Computed values

Calculations on Al4As2PSb (Pm) with DFT-PBEsol (remark: doubtful) yield an electron effective mass m* of 0.22 m₀.
With DFT (LDA), we obtain for monoclinic CoSb2(001) (P2_1/c) (11.5 Å thick film) (remark: doubtful) a surface energy per unit area of 1.1 J/m2.
With SevenNet-0+D3(BJ) (machine-learned potential), we obtain for a sheet of Cd2PCl (P3m1) (1 layer) a cleavage energy E_cl of 0.2 J/m2.
With DFT-PBE, we obtain for NaBiS2 (R-3m) a lattice parameter a of 4.068 Å, a lattice parameter c of 20.44 Å, a calculated density of 5.035 g/cc, a mean nearest-neighbour (NN) spacing of 2.877 Å and a shortest interatomic distance of 2.853 Å.
With PW91, we obtain for BaPt2S3 (P4_12_12) (remark: doubtful: it includes the strain energy of another functional's geometry) an E_f of -1.0 eV/atom.
Calculations on a neutral missing Ge atom in Ge3Si3N8 (P-6) (supercell size: 28 atoms) with mBJ (remark: doubtful) yield a calculated largest energy gap near the Fermi level of 1.909 eV.
Calculations on a neutral Nb-on-Pt antisite in Nb2RuPt (P4/mmm) (32-atom cell, from the pure elements) with PET-OMAD-S (machine-learned potential) yield a formation enthalpy of 1.1 eV.
With DFT (r2SCAN), we obtain for Ga2AsN (P-4m2) an atomic volume of 16 Å3/atom.
With DFT (LDA), we obtain for a nanosheet of NbWS4 (Cm) (1 monolayer) a WF of 6.2 eV.
Calculations on HfMoN2O2(110) (C2/m) (7.5 Å thick film) with HSE06@PBE yield an electron affinity χ of 4.2 eV.
Calculations on a neutral N vacancy (next to 3 Si) in ZrSi5N8 (I-4) (28-atom cell, from the pure elements) with TPSS (remark: doubtful: it includes the strain energy of another functional's geometry) yield a formation enthalpy of 4.7 eV.
With DFT-PBE, we obtain for the (110) surface of zinc-blende InSb (F-43m) (9.2 Å film) an E_vac − E_VBM of 4.5 eV. Experiment gives it an ionisation energy of 4.84 eV (single crystal, (110) face, 1x1 surface).
With vdW-DF, we obtain for a nanosheet of BiSbTe3 (R3m) (thickness of 3 layers) a calculated VBM–CBM gap of 0.4 eV.
With DFT-PBEsol, we obtain for a (111) film of PtNi3 (about 8 Å thick, with Mn for the outermost Pt) a WF of 4.7 eV.
With PET-OMAD-S (machine-learned potential), we obtain for PbGeSi6C6Sn2 (Pm) a Γ-point frequency of the computational cell's topmost phonon branch of 851.5 cm-1.
Calculations on HfZr2TiO8 (I-42m) with DFT-PBEsol yield a Γ-point frequency of the computational cell's topmost phonon branch of 733.5 cm-1.